Computed values

| Formula | Symmetry | System | Functional | Remark | Result |
|---|---|---|---|---|---|
| gas-phase reaction Ag(NEt2) → Ag + NEt2 | - | - | a collision-limit estimate on CCSD(T)//PBE0-D3(BJ) | not checked against measurements | log10 of an upper bound on the high-pressure rate constant in s⁻¹ at 200 °C 1.1; log10 of an upper bound on the high-pressure rate constant in s⁻¹ at 300 °C 3.8; log10 of an upper bound on the high-pressure rate constant in s⁻¹ at 400 °C 5.6 |
| Cu(111) (bare) versus β-phase Si3N4(0001) terminated by OH at 6.0 per nm² and NH at 6.0 per nm² | - | initial uptake of HfCl4 after the inhibitor acetic acid (100 Pa; a layer with a one-molecule gap in each cell wherever it stays), precursor gas at 10 Pa | transition-state theory on rev-vdW-DF2//r2SCAN+rVV10 (no better than guessing on published processes) | this method missed its lab check on sticking probabilities; first steps on ideal surfaces, not a film's selectivity; the limits are for a further step that takes 1 s or no time; the slab has a lower form; this approach missed its lab check on selectivity; uptake on Cu(111) is rough; uptake on hydroxylated Si3N4 may be too low | log₁₀ of uptake rate on Cu(111) over hydroxylated Si3N4 (lower limit, 150 °C) 0.0; log₁₀ of uptake rate on Cu(111) over hydroxylated Si3N4 (lower limit, 350 °C) -3.3; upper-bound log₁₀ uptake-rate ratio, Cu(111)/hydroxylated Si3N4, at 150 °C 9.2; upper-bound log₁₀ uptake-rate ratio, Cu(111)/hydroxylated Si3N4, at 350 °C 7.7 |
| slab model of the orthorhombic Pca21 ZrO2 (001) surface (free-standing, 6 cation layers) | - | polar axis [001], 1×2 slab with 2 OH⁻ added to the positively poled face and 2 H⁺ to the negatively poled face, 2 Zr replaced by Al and 1 O removed per 53 Å² cell, Al in the outermost cation layer of the negatively poled face | PBEsol on r2SCAN+rVV10 geometries | not checked against measurements; includes a lasting rearrangement of the host | energy to dissolve Al from α-alumina, with the displaced host cations forming monoclinic ZrO2 0.064 eV per Al |
| 12-cation-layer α-Al2O3(10-10) slab (corundum, R-3c) in vacuum | - | indexed with a = 4.8 Å, b = 4.8 Å, c = 13.0 Å, coverage of 3 HF per 62 Å² on each surface | r2SCAN+rVV10 | not checked against measurements | longitudinal surface stress along the 4.75 Å edge of the surface cell (negative if compressive) 0.19 N/m; diagonal component of the surface stress tensor perpendicular to the 4.75 Å lattice vector (tension taken as positive) 1.24 N/m; unsigned shear surface stress along the cell's 4.75 Å side 0.44 N/m |
| gaseous CdCl | - | name: cadmium monochloride | ωB97M-V//ωB97X-D3(BJ) | not checked against measurements | VIE 8.61 eV; ionization energy (adiabatic) 8.53 eV; vertical first electron affinity 2.05 eV; EA_ad 2.30 eV; negative-ion vertical detachment energy 2.66 eV |
| aqueous cleavage of the Al-N bond of [Al(OH)3-NH2]⁻ (a cluster model of AlN in an alkali) by F⁻ | - | 3 additional explicit water molecules, 1 M etchant, pathway in which the metal first binds the incoming group | ωB97M-V/SMD//B3LYP-D4 | this method missed its lab check; the change with temperature is unreliable; continuum solvation is poor at so high a charge; the metal has fewer neighbors than in many solids, so may react far more easily than its film; the metal may hold too few waters; ωB97M-V's barriers on metals are below measured ones | Gibbs free energy barrier at 80 °C (largest rise from the reactants or any preceding minimum) 41.6 kJ mol⁻¹; log10(k_Eyring/s⁻¹) per bond at 80 °C with 1 mol/L etchant 6.7 |
| single Ru adatom on a pseudomorphic Pd bilayer on Ru(0001) | - | - | RPBE | the same calculation in r2SCAN+rVV10 missed its lab check on metal adatoms; the added element's arrangement is assumed | adsorption energy relative to the free atom (negative = bound) -3.212 eV |
| product complex of the gas-phase abstraction WH2Cp2 + H → WHCp2 + H2 | - | doublet state | PBE0-D3(BJ)//ωB97X-D3(BJ) | not checked against measurements; strong spin-orbit coupling is left out | ΔH(298 K) relative to separated reactants -121.1 kJ mol⁻¹ |
| the gas-phase reaction Si(NHMe)(NMe2)3 → SiH(NMe2)3 + HN=CH2 | - | - | transition-state theory on ωB97M-V//PBE0-D3(BJ) | not checked against measurements | log10(k∞/s⁻¹) at 200 °C -24.7; log10(k∞/s⁻¹) at 300 °C -18.2; log10(k∞/s⁻¹) at 400 °C -13.7 |
| Al | #225 | cleavage through a sheet of interstitial F in the (111) plane, F areal density 3.63 nm⁻², i.e. 1 per 4 in-plane primitive cells, uncharged cell, interlayer spacing 2.30 Å at the cut | RPBE on rescaled r2SCAN geometries | not checked against measurements | change in unrelaxed cleavage energy per F atom with respect to the pristine crystal -1.51 eV; ideal cleavage strength (rigid separation, estimated at the opening where the r2SCAN stress peaks) 4.68 GPa; relative change in maximum cleavage stress with respect to the pristine crystal, estimated at the separation where the r²SCAN traction peaks -56.7 % |
| the aqueous cleavage of the Si-O bond of Si(OSiH3)2Cl-OSiH3 (a cluster model of SiO2) by water (helped by H3PO4) | - | 3 further explicit waters, etchant at 1 mol/L, an alternative to the lowest path found, associative path | r2SCAN-D4/SMD//B3LYP-D4 | this method missed its lab check; a structure keeps a stray imaginary mode | Gibbs free energy barrier at 25 °C (largest rise from the reactants or any preceding minimum) 71.5 kJ mol⁻¹ |
| bcc Mo Σ7(321)[-111] symmetric tilt GB with H solute | - | interstitial, 5.38 solute atoms/nm² | DFT (r2SCAN) | - | minimum H-Mo internuclear distance 1.94 Å; H solute Bader net charge -0.48 e; expansion normal to the boundary relative to the clean boundary 0.09 Å |
| Al3 N4 Y1 | #8 | Al-site B, atomically ordered alloy, substitution at the 2a Wyckoff site, 4 neighbouring N atoms, average site–N distance 1.92 Å | DFT (r2SCAN) | - | number of singly occupied orbitals in the +3 charge state 1; number of singly occupied orbitals in the +2 charge state 0.0; number of singly occupied orbitals in the +1 charge state 1; number of singly occupied orbitals in the 0 charge state 0.0 |
| aqueous-phase scission of the scandium–oxygen bond in Sc(OH)F(H2O)-OSc(OH)2(H2O) (a molecular model for Sc2O3) by H3PO4 | - | 3 additional explicit water molecules, 1 M etchant, pathway in which the metal first binds the incoming group | LC-ωPBE-D3(BJ)/SMD//B3LYP-D4 | this method missed its lab check; rough, as its top isn't a saddle; the metal has fewer neighbors than in many solids, so may react far more easily than its film; the metal may hold too few waters; ωB97M-V's barriers on metals are below measured ones; forms with a further bridge, which can be much lower, were left out | Gibbs free energy barrier at 25 °C (largest rise from the reactants or any preceding minimum) 26.7 kJ mol⁻¹; log10(k_Eyring/s⁻¹) per bond at 25 °C with 1 mol/L etchant 8.1 |
| the Al adatom on Al-terminated D023 Al3Zr(110) | - | ideal cut, lowest-energy termination | DFT (r2SCAN) | not checked against measurements; uses lower magnetic states in which it wasn't relaxed | ΔEf^eff vs. stoichiometric bulk at 300 °C 0.31 eV |
| Ti3AlC2 MAX phase | - | orientation-averaged, single crystal, diffuse surface scattering (p = 0) | PBEsol + a Boltzmann size-effect model | not checked against measurements; its bulk resistivity comes from a calculation that missed its lab check | line resistivity at 295 K (5 nm CD, aspect ratio 1) 95.5 μΩ-cm; line resistivity at 295 K (10 nm CD, aspect ratio 1) 61.6 μΩ-cm; line resistivity at 295 K (20 nm CD, aspect ratio 1) 44.4 μΩ-cm; line resistivity at 295 K (50 nm CD, aspect ratio 1) 34.3 μΩ-cm |
| Co1 Si1 | #198 | free-standing 0.66 nm thick (100) film, 12-atomic-layer slab, both sides Co/Si-terminated and cleaved 0.87 Å above the next Co/Si plane, top side covered by an ordered F overlayer (5.2 atoms nm⁻²), at 300 K, current parallel to the less conductive in-plane <100> axis | DFT (r2SCAN) | not checked against measurements; magnetic here, unlike the bulk, perhaps spuriously; functionals differ widely on its moments | ballistic conductance per unit width at E − EF = -0.2 eV 2.30 G₀/nm; ballistic conductance per unit width at E − EF = -0.1 eV 2.09 G₀/nm; ballistic conductance per unit width at E − EF = +0.1 eV 1.56 G₀/nm; ballistic conductance per unit width at E − EF = +0.2 eV 1.20 G₀/nm |
| Ta(NtBu)(NEt2)3 adsorbed on hydroxylated monoclinic ZrO2(-111), with 4.5 bridging OH per nm² | - | coverage 0.56 per nm², intact | r2SCAN+rVV10 | - | shortest H···N hydrogen-bond distance (surface O-H donor) 2.04 Å; largest change in Ta–N bond distance upon adsorption -0.026 Å; largest change in C–N bond distance upon adsorption 0.010 Å |
| Al(CH2CHCH2)Cl* fragmentation step giving AlCl* + CH2CHCH2* on an IrAl(110) slab with an Al/Ir mixed termination | - | - | harmonic transition-state theory on rev-vdW-DF2 | this method missed its lab check on barriers | log10 of the forward rate constant in s⁻¹ at 200 °C 9.2; log10 of the forward rate constant in s⁻¹ at 300 °C 9.8; log10 of the forward rate constant in s⁻¹ at 400 °C 10.2; base-10 logarithm of the per-site reverse rate constant in s⁻¹ at 300 °C and unit coverages 5.9 |
| Si2 Ti1 | #70 | C at an interstitial site, cell axes in order of increasing length a, b, c | DFT-PBEsol | not checked against measurements | defect formation energy relative to the lowest-energy C site at the Ti-rich limit where a native defect becomes spontaneous 0.00 eV; defect formation energy relative to the lowest-energy C site at the Si-rich limit where a native defect becomes spontaneous 0.00 eV; relative formation energy of C (most stable site = 0) at chemical potentials midway between the two limits 0.00 eV |
| amorphous HfO2 with 6.7 OH groups/nm² | - | surface Hf atom (bonded to 6 O, and to Cl of the adsorbate; 3.2 Å below the adsorbate-free surface's top heavy atom) beside intact adsorbed MoOCl4, surface coverage 0.84 nm⁻² | r2SCAN on r2SCAN+rVV10 geometries | one small patch, and a learned potential made the glass; at best metastable, as a reacted form is lower; a bond of the surface opens | ground-state q_Bader(Hf) 2.63 e; Hf Bader charge (core-hole state, incl. hole charge) 2.75 e |
| methylated a-SiO2 (SiOCH model) with 2.8 Si-CH3 and 1.4 OH per nm² | - | reaction O-H* + Hf(MeCp)2Me2 → O-Hf(MeCp)Me2* + MeCpH (Hf(MeCp)2Me2 = dimethylbis(methylcyclopentadienyl)hafnium), slab cell with a surface area of 1.45 nm² | r2SCAN+rVV10 | one patch of a glass that a learned potential made; the slab may have a lower form | H–C separation at the saddle point for the bond that forms 1.37 Å; Hf–O separation at the saddle point for the bond that forms 2.24 Å; dTS(O–H) of the bond cleaved in the reaction 1.26 Å; lower bound on the imaginary frequency of the transition state 948 cm^-1 |
| amorphous Ga2O3 (a-Ga2O3) | - | Ga atom (bonded to 4 O; 2.85 Å from the defect) at an O vacancy holding two H (charge 0; as two H on metals; the missing O was bonded to 4 Ga; nearest metals Ga at 1.8 Å, Ga at 2.1 Å, Ga at 2.2 Å, Ga at 2.3 Å and Ga at 3.2 Å) | LAK on r2SCAN geometries | such values missed their lab check; a learned potential made the glass | C_Q (e²qQ/h) of ⁷¹Ga -20.6 MHz |
| gaseous CH2=NH | - | name: methanimine | PBE0-D3(BJ)//ωB97X-D3(BJ) | - | VIE 10.55 eV; ionization energy (adiabatic) 9.70 eV |
| gaseous HfF4(PMe3)⁻ | - | doublet, anion of: tetrafluoro(trimethylphosphine)hafnium | ωB97X-D3(BJ) | the ion is at best metastable | Hirshfeld spin population on the PMe3 ligand 0.29 |
| gaseous TiCl3(OMe) | - | name: trichloro(methoxo)titanium | binary-encounter-Bethe (BEB) theory on Hartree-Fock orbitals with an ωB97M-V threshold | not checked against measurements; Hartree-Fock's electronic state may differ from DFT's | rate coefficient for ionization by electron impact (Maxwell–Boltzmann distribution, k_BT_e = 2 eV) 1.8e-16 m³/s; rate coefficient for ionization by electron impact (Maxwell–Boltzmann distribution, k_BT_e = 3 eV) 2e-15 m³/s; rate coefficient for ionization by electron impact (Maxwell–Boltzmann distribution, k_BT_e = 5 eV) 1.7e-14 m³/s; rate coefficient for ionization by electron impact (Maxwell–Boltzmann distribution, k_BT_e = 10 eV) 9.9e-14 m³/s |
| amorphous Ga-Zn oxide (Ga:Zn = 2:1) | - | Ga atom (bonded to 4 O at 1.79 to 1.95 Å), defect-free, quenched sample 1 | DFT (r2SCAN) | such values missed their lab check; a learned potential made the glass | C_Q (e²qQ/h) of ⁷¹Ga 15.4 MHz; EFG asymmetry parameter η 0.39 |
| O absorbed interstitially just under the Si-terminated IrSi(011) surface | - | axes b < a < c, the most weakly bound atom of an adsorbed layer of 5.1 O atoms/nm² (4 per cell), with the others left on the surface, most stable site 2.15 to 4.3 Å deep | rev-vdW-DF2 | the layer reconstructs the surface, and other reconstructions may be lower; a whole plane shifted sideways, so it may depend on the slab's size; metastable, as a structure with another adatom moved lies lower | O height above the topmost atoms of the clean surface -4.12 Å; distance between O and the closest Si atom 1.68 Å; distance between O and the closest Ir atom 2.12 Å; distance from O to its nearest O neighbor in the adlayer 5.60 Å; Bader net atomic charge Q(O) -1.24 e |
| dissociative (e,2e) reaction of gas-phase TiCl3(NSi2H6) leading to neutral TiCl3 and structurally rearranged NSi2H6⁺ | - | - | ωB97M-V//ωB97X-D3(BJ) | not checked against measurements | thermodynamic energy threshold E_thr at 0 K 9.29 eV |
| gaseous CF3Cl | - | name: chlorotrifluoromethane | ωB97M-V//ωB97X-D3(BJ) | - | positive-ion energy change on relaxing from the neutral's geometry -0.69 eV |
| N_O in amorphous In-Ga-Zn-O (In:Ga:Zn = 3:1:1) | - | at the position of a host O atom formerly bound to In (2.06 Å), In (2.06 Å) and In (2.17 Å) | DD-PBE0 | a learned potential made the glass; not checked against measurements, and a related check on crystals missed; one site in one model | transition level ε(+/-) measured down from the CBM 0.86 eV; transition level ε(+/-) measured from the VBM 2.14 eV |
| HCOOH adsorbed on W(110) | - | - | detailed balance with unit sticking on r2SCAN+rVV10//rev-vdW-DF2 | the same calculation in rev-vdW-DF2 missed its lab check on binding energies | log10(k_des/s⁻¹) at 200 °C -4.1; log10(k_des/s⁻¹) at 300 °C -0.3; log10(k_des/s⁻¹) at 400 °C 2.4 |